First-principles data

With HSE06, we obtain for a regular C-C bond with added 2 F near the interface of SiO2 on the polar faces of 4H-SiC (model 4) (interface 1 (SiO2 on the silicon face, (0001), of 4H-SiC), 1.1 Å into the 4H-SiC) (remark: one site in one model; the defect moves or rebonds away from this site; not checked against measurements) a ΔEr for passivation at EF = (Ec + Ev)/2 of 4H-SiC (atoms exchanged with F2 molecules, negative = exothermic) of -3.05 eV and a passivation reaction energy (negative if exothermic) from 2 HF, releasing H2 (Fermi level at mid-gap of 4H-SiC) of 2.76 eV.
With HSE06, we obtain for an O vacancy with added 2 F near the interface of SiO2 on the polar faces of GaN (0.7 Å into the amorphous SiO2 from interface 1, the Ga face, (0001), of GaN against SiO2) (remark: one site in one model; not checked against measurements) a passivation energy referenced to molecular F2 (negative = exothermic, EF at mid-gap of GaN) of -8.85 eV and a passivation reaction energy (negative if exothermic) from 2 HF, releasing H2 (Fermi level at mid-gap of GaN) of -3.04 eV.
With HISS, we obtain for O vacancy with added F near the amorphous HfO2/amorphous SiO2 interface (1.2 Å from interface 1 on the amorphous HfO2 side) (remark: one site in one model; a nearby site is lower; a lower state of another sort isn't counted; a lower structure may be missing; includes a wider rearrangement of the stack; not checked against measurements) a passivation reaction energy at the midgap Fermi level of amorphous HfO2, chemical potential set by F2 molecules (negative if exothermic) of -5.09 eV and a reaction energy of passivation by HF with release of 1/2 H2, Fermi level at midgap of amorphous HfO2 (negative = exothermic) of -2.05 eV.
Calculations on missing O atom with 2 F atoms added, near the boundary of amorphous Al2O3 on amorphous InGaZn4O7 (0.1 Å from interface 1 on the amorphous Al2O3 side) with HSE06 (remark: one site in one model; a nearby site is lower; a lower state of another sort isn't counted; a lower structure may be missing; not checked against measurements) yield a passivation reaction energy at the midgap Fermi level of amorphous InGaZn4O7, chemical potential set by F2 molecules (negative if exothermic) of -6.21 eV and an energy of the passivation reaction with 2 HF that releases H2 (negative = exothermic), EF at midgap of amorphous InGaZn4O7 of -0.40 eV.
With HISS, we obtain for O vacancy with added F near the amorphous HfO2/amorphous In2O3 interface (1.3 Å from interface 1 on the amorphous In2O3 side) (remark: one site in one model; a nearby site is lower; a lower state of another sort isn't counted; a lower structure may be missing; not checked against measurements) a passivation reaction energy at the midgap Fermi level of amorphous In2O3, chemical potential set by F2 molecules (negative if exothermic) of -2.82 eV and a reaction energy of passivation by HF with release of 1/2 H2, Fermi level at midgap of amorphous In2O3 (negative = exothermic) of 0.22 eV.
Calculations on a threefold-coordinated Ge site (two Ge neighbors, one O neighbor) with F added to its dangling bond near the HfO2/Ge(001) boundary (interface 2 (lower Ge(001) face in contact with HfO2), 0.3 Å into the Ge) with HISS (remark: one site in one model; the site was built around H, so may be tight; a lower structure may be missing; not checked against measurements) yield an energy change on passivation, with atoms exchanged with F2 molecules and the Fermi level at the centre of the germanium band gap (negative if energy is released) of -3.64 eV and a reaction energy ΔE of defect + HF → passivated defect + 1/2 H2 (Fermi level at Ge midgap, negative when exothermic) of -0.60 eV.
With HISS, we obtain for a C dangling bond with three Si neighbors and an added F atom near the 4H-SiC(0001)/Al2O3 interface (interface 2 (Al2O3 on the carbon face, (000-1), of 4H-SiC), 1.0 Å into the 4H-SiC) (remark: one site in one model; the site was built around H, so may be tight; a lower structure may be missing; not checked against measurements) a ΔEr for passivation at EF = (Ec + Ev)/2 of 4H-SiC (atoms exchanged with F2 molecules, negative = exothermic) of -4.44 eV and a passivation reaction energy (negative if exothermic) from HF, releasing 1/2 H2 (Fermi level at mid-gap of 4H-SiC) of -1.40 eV.
Calculations on an O vacancy with added 2 F near the interface of amorphous Al2O3 on amorphous InGaZnO4 (1.5 Å into the amorphous InGaZnO4 from interface 1) with HSE06 (remark: one site in one model; a nearby site is lower; a lower state of another sort isn't counted; a lower structure may be missing; not checked against measurements) yield a passivation reaction energy at the midgap Fermi level of amorphous InGaZnO4, chemical potential set by F2 molecules (negative if exothermic) of -5.21 eV and an energy of the passivation reaction with 2 HF that releases H2 (negative = exothermic), EF at midgap of amorphous InGaZnO4 of 0.60 eV.
With HISS, we obtain for a regular Si-Si bond with added F near the interface of Si4O5N2 on Si(001) (1.0 Å into the Si from interface 1) (remark: one site in one model; not checked against measurements) an energy change on passivation, with atoms exchanged with F2 molecules and the Fermi level at the centre of the silicon band gap (negative if energy is released) of -3.88 eV and a reaction energy ΔE of defect + HF → passivated defect + 1/2 H2 (Fermi level at Si midgap, negative when exothermic) of -0.84 eV.
With HSE06, we obtain for a Si dangling bond (backed by three Si, a model of the Pb1 centre) with added F near the interface of SiO2 layer on Si(001) (model no. 3) (1.1 Å from interface 1 on the Si side) (remark: one site in one model; the site was built around H, so may be tight; a lower structure may be missing; not checked against measurements) an energy change on passivation, with atoms exchanged with F2 molecules and the Fermi level at the centre of the silicon band gap (negative if energy is released) of -4.57 eV and a reaction energy ΔE of defect + HF → passivated defect + 1/2 H2 (Fermi level at Si midgap, negative when exothermic) of -1.66 eV.
With HISS, we obtain for a Ge dangling bond (backed by two Si and one Ge) with added F near the interface of SiO2 on relaxed Si0.25Ge0.75(001) (0.9 Å into the Si0.25Ge0.75 from interface 1) (remark: one site in one model; the site was built around H, so may be tight; a lower structure may be missing; not checked against measurements) a passivation energy referenced to molecular F2 (negative = exothermic, EF at mid-gap of Si0.25Ge0.75) of -4.23 eV and a passivation reaction energy (negative if exothermic) from HF, releasing 1/2 H2 (Fermi level at mid-gap of Si0.25Ge0.75) of -1.19 eV.
Calculations on O vacancy with added F near the amorphous SiO2/amorphous InGaZnO4 interface (1.6 Å from interface 1 on the amorphous SiO2 side) with HSE06 (remark: one site in one model; includes a wider rearrangement of the stack; not checked against measurements) yield a passivation reaction energy at the midgap Fermi level of amorphous InGaZnO4, chemical potential set by F2 molecules (negative if exothermic) of -3.54 eV and a reaction energy of passivation by HF with release of 1/2 H2, Fermi level at midgap of amorphous InGaZnO4 (negative = exothermic) of -0.63 eV.
Calculations on missing O atom with 2 F atoms added, near the boundary of amorphous Al2O3 on amorphous In3GaZn2O8 (0.4 Å from interface 2 on the amorphous Al2O3 side) with HISS (remark: one site in one model; a nearby site is lower; a lower state of another sort isn't counted; includes a wider rearrangement of the stack; a lower structure may be missing; not checked against measurements) yield a passivation reaction energy at the midgap Fermi level of amorphous In3GaZn2O8, chemical potential set by F2 molecules (negative if exothermic) of -6.19 eV and an energy of the passivation reaction with 2 HF that releases H2 (negative = exothermic), EF at midgap of amorphous In3GaZn2O8 of -0.11 eV.
Calculations on an O vacancy with added 2 F near the interface of amorphous HfO2 on amorphous In3GaZn2O8 (0.5 Å into the amorphous In3GaZn2O8 from interface 2) with r²SCAN (remark: one site in one model; the defect moves or rebonds away from this site; a lower structure may be missing; not checked against measurements) yield a passivation reaction energy at the midgap Fermi level of amorphous In3GaZn2O8, chemical potential set by F2 molecules (negative if exothermic) of -5.57 eV and an energy of the passivation reaction with 2 HF that releases H2 (negative = exothermic), EF at midgap of amorphous In3GaZn2O8 of 0.06 eV.
With HSE06, we obtain for a Si dangling bond (back-bonded to one Ge, one O and one Si) with added F near the interface between HfO2/SiO2 and Si0.5Ge0.5(001) strained to the Si lattice (d = 0.4 Å from interface 4 into Si0.5Ge0.5, lower Si0.5Ge0.5(001)/SiO2 interface) (remark: one site in one model; the site was built around H, so may be tight; a lower structure may be missing; not checked against measurements) a passivation energy referenced to molecular F2 (negative = exothermic, EF at mid-gap of Si0.5Ge0.5) of -5.45 eV and a passivation reaction energy (negative if exothermic) from HF, releasing 1/2 H2 (Fermi level at mid-gap of Si0.5Ge0.5) of -2.55 eV.
Calculations on a Ga dangling bond (backed by three N) with added F near the interface of Al2O3 on Al0.25Ga0.75N(0001) (at a depth of 0.8 Å in Al0.25Ga0.75N, measured from interface 1 between its Ga face (0001) and Al2O3) with HISS (remark: one site in one model; the site was built around H, so may be tight; a lower structure may be missing; the passivant also bonds to other atoms; not checked against measurements) yield a passivation energy referenced to molecular F2 (negative = exothermic, EF at mid-gap of Al0.25Ga0.75N) of -3.85 eV and a passivation reaction energy (negative if exothermic) from HF, releasing 1/2 H2 (Fermi level at mid-gap of Al0.25Ga0.75N) of -0.81 eV.
With r²SCAN, we obtain for a dangling bond on a Si atom back-bonded to three Si atoms, with F added, near the interface between HfO2 and Si(001) (interface 2 (lower Si(001) face in contact with HfO2), 0.7 Å into the Si) (remark: one site in one model; the site was built around H, so may be tight; a lower structure may be missing; the passivant also bonds to other atoms; not checked against measurements) an energy change on passivation, with atoms exchanged with F2 molecules and the Fermi level at the centre of the silicon band gap (negative if energy is released) of -4.78 eV and a reaction energy ΔE of defect + HF → passivated defect + 1/2 H2 (Fermi level at Si midgap, negative when exothermic) of -1.96 eV.
With HISS, we obtain for a dangling bond on a Ge atom back-bonded to three Ge atoms, with F added, near the interface between Al2O3 and Ge(001) (interface 2 (lower Ge(001) face in contact with Al2O3), 0.5 Å into the Ge) (remark: one site in one model; the site was built around H, so may be tight; a lower structure may be missing; the defect moves or rebonds away from this site; not checked against measurements) an energy change on passivation, with atoms exchanged with F2 molecules and the Fermi level at the centre of the germanium band gap (negative if energy is released) of -3.47 eV and a reaction energy ΔE of defect + HF → passivated defect + 1/2 H2 (Fermi level at Ge midgap, negative when exothermic) of -0.43 eV.
With r²SCAN, we obtain for an O vacancy with added 2 F near the interface of amorphous HfO2 on amorphous InGa3Zn2O8 (6.3 Å into the amorphous InGa3Zn2O8 from interface 1) (remark: one site in one model; a nearby site is lower; a lower state of another sort isn't counted; a lower structure may be missing; not checked against measurements) a passivation reaction energy at the midgap Fermi level of amorphous InGa3Zn2O8, chemical potential set by F2 molecules (negative if exothermic) of -6.72 eV and an energy of the passivation reaction with 2 HF that releases H2 (negative = exothermic), EF at midgap of amorphous InGa3Zn2O8 of -1.09 eV.
Calculations on missing O atom with 2 F atoms added, near the boundary of amorphous HfO2 on amorphous InGaZnO4 (0.0 Å from interface 1 on the amorphous HfO2 side) with HSE06 (remark: one site in one model; includes a wider rearrangement of the stack; a lower structure may be missing; not checked against measurements) yield a passivation reaction energy at the midgap Fermi level of amorphous InGaZnO4, chemical potential set by F2 molecules (negative if exothermic) of -4.36 eV and an energy of the passivation reaction with 2 HF that releases H2 (negative = exothermic), EF at midgap of amorphous InGaZnO4 of 1.45 eV.
With HISS, we obtain for a Ga dangling bond (backed by three N) with added F near the interface of Al2SiO5 on GaN(0001) (at a depth of 0.8 Å in GaN, measured from interface 1 between its Ga face (0001) and Al2SiO5) (remark: one site in one model; the site was built around H, so may be tight; a lower structure may be missing; the passivant also bonds to other atoms; not checked against measurements) a passivation energy referenced to molecular F2 (negative = exothermic, EF at mid-gap of GaN) of -3.50 eV and a passivation reaction energy (negative if exothermic) from HF, releasing 1/2 H2 (Fermi level at mid-gap of GaN) of -0.46 eV.
With HISS, we obtain for an O vacancy with 2 added F atoms near the amorphous Al2O3/bixbyite In2O3(001) interface (1.9 Å from interface 1 on the amorphous Al2O3 side) (remark: one site in one model; includes a wider rearrangement of the stack; a lower structure may be missing; not checked against measurements) a passivation energy (negative if exothermic) referenced to molecular F2, for EF at mid-gap in bixbyite In2O3 of -4.25 eV and a passivation reaction energy (negative if exothermic) from 2 HF, releasing H2 (Fermi level at mid-gap of bixbyite In2O3) of 1.83 eV.
Calculations on a Si dangling bond (backed by two Si and one O) with added F near the interface of HfO2/nitrided SiO2 on Si(001) (interface 4 (lower Si(001) face in contact with SiO2), 0.4 Å into the Si) with HSE06 (remark: one site in one model; the site was built around H, so may be tight; a lower structure may be missing; not checked against measurements) yield an energy change on passivation, with atoms exchanged with F2 molecules and the Fermi level at the centre of the silicon band gap (negative if energy is released) of -5.41 eV and a reaction energy ΔE of defect + HF → passivated defect + 1/2 H2 (Fermi level at Si midgap, negative when exothermic) of -2.51 eV.
Calculations on an O vacancy with added F near the interface of amorphous HfO2 on amorphous InGaZn4O7 (1.8 Å into the amorphous HfO2 from interface 1) with HISS (remark: one site in one model; the defect moves or rebonds away from this site; a lower structure may be missing; not checked against measurements) yield a passivation reaction energy at the midgap Fermi level of amorphous InGaZn4O7, chemical potential set by F2 molecules (negative if exothermic) of -2.11 eV and a reaction energy of passivation by HF with release of 1/2 H2, Fermi level at midgap of amorphous InGaZn4O7 (negative = exothermic) of 0.93 eV.
With HSE06+D3(BJ), we obtain for an S vacancy with added 2 F near the interface of amorphous SiO2 on monolayer MoS2 (d = 1.5 Å from interface 1 into ML MoS2) (remark: one site in one model; the defect moves or rebonds away from this site; includes a wider rearrangement of the stack; not checked against measurements) a passivation reaction energy (negative if exothermic) exchanging atoms with F2 molecules (Fermi level at mid-gap of monolayer MoS2) of -5.59 eV and a passivation reaction energy (negative if exothermic) from 2 HF, releasing H2 (Fermi level at mid-gap of monolayer MoS2) of 0.22 eV.
Calculations on a threefold-coordinated Si site (two Si neighbors, one O neighbor) with F added to its dangling bond near the Al2O3/Si(001) boundary (0.6 Å beneath the top (001) surface of Si in contact with Al2O3, interface 1) with HSE06 (remark: one site in one model; the site was built around H, so may be tight; a lower structure may be missing; not checked against measurements) yield an energy change on passivation, with atoms exchanged with F2 molecules and the Fermi level at the centre of the silicon band gap (negative if energy is released) of -4.97 eV and a reaction energy ΔE of defect + HF → passivated defect + 1/2 H2 (Fermi level at Si midgap, negative when exothermic) of -2.06 eV.
Calculations on an In dangling bond (backed by two As and one O) with added F near the interface of HfO2 on In-terminated InAs(001) (0.2 Å into the InAs from interface 1, the upper cation-terminated (001) face of InAs against HfO2) with HSE06 (remark: one site in one model; the site was built around H, so may be tight; a lower structure may be missing; the passivant also bonds to other atoms; not checked against measurements) yield a passivation energy referenced to molecular F2 (negative = exothermic, EF at mid-gap of InAs) of -3.25 eV and a passivation reaction energy (negative if exothermic) from HF, releasing 1/2 H2 (Fermi level at mid-gap of InAs) of -0.35 eV.
Calculations on an N-vacancy center plus extra F in the near-interface region of the Si3N4/Si(001) structure (0.1 Å from interface 1 on the Si side) with HISS (remark: one site in one model; not checked against measurements) yield an energy change on passivation, with atoms exchanged with F2 molecules and the Fermi level at the centre of the silicon band gap (negative if energy is released) of -5.19 eV and a reaction energy ΔE of defect + HF → passivated defect + 1/2 H2 (Fermi level at Si midgap, negative when exothermic) of -2.15 eV.
Calculations on a threefold-coordinated Ge site (two Ge neighbors, one O neighbor) with F added to its dangling bond near the GeO2/Ge(001) boundary (0.8 Å from interface 1 on the Ge side) with HISS (remark: one site in one model; the site was built around H, so may be tight; a lower structure may be missing; not checked against measurements) yield an energy change on passivation, with atoms exchanged with F2 molecules and the Fermi level at the centre of the germanium band gap (negative if energy is released) of -4.00 eV and a reaction energy ΔE of defect + HF → passivated defect + 1/2 H2 (Fermi level at Ge midgap, negative when exothermic) of -0.96 eV.
With HSE06, we obtain for a dangling bond on a Ge atom back-bonded to three Ge atoms, with F added, near the interface between SiO2 and Ge(001) (0.7 Å from interface 1 on the Ge side) (remark: one site in one model; the site was built around H, so may be tight; a lower structure may be missing; not checked against measurements) an energy change on passivation, with atoms exchanged with F2 molecules and the Fermi level at the centre of the germanium band gap (negative if energy is released) of -3.38 eV and a reaction energy ΔE of defect + HF → passivated defect + 1/2 H2 (Fermi level at Ge midgap, negative when exothermic) of -0.47 eV.